Calculations on B on As's site in zinc-blende GaAs in F-43m (charge -2) with DFT-r2SCAN yield a displacement of B from the lattice site of 0.01 Å.
With DFT-r2SCAN, we obtain for B replacing Ga in GaN (neutral charge state) a displacement of B from the lattice site of 0.00 Å.
With DFT-r2SCAN, we obtain for B replacing Zn in SeZn (q = +1) a displacement of B from the lattice site of 0.00 Å.
With DFT-r2SCAN, we obtain for B replacing Ga in corundum-type Ga2O3 (charge q = 0, with off-site relaxation of B) a displacement of B from the lattice site of 0.84 Å.
Calculations on B on As's site in zinc-blende InAs in F-43m (charge -2) with DFT-r2SCAN yield a displacement of B from the lattice site of 0.01 Å.